When FeEuOSe (Cmc2_1) is calculated with r²SCAN shifted to the HSE06 gap, the RI (long-wavelength limit) is 2.70, the ion-clamped dielectric constant is 7.30, the index of refraction at 589 nm is 3.63, the static electronic birefringence is 0.286, the birefringence value (Δn) at λ = 589 nm is 0.517 and the absorption threshold for vertical transitions at α = 1 μm⁻¹ is 1.78 eV. When Pd(NH3)4Cl2·4NH3 (P2_1/c) is calculated with r²SCAN+rVV10 shifted to the HSE06 gap, the RI (long-wavelength limit) is 1.58, the ion-clamped dielectric constant is 2.48, the index of refraction at 589 nm is 1.59, the static electronic birefringence is 0.021, the birefringence value (Δn) at λ = 589 nm is 0.023 and the reciprocal dispersive power is 50.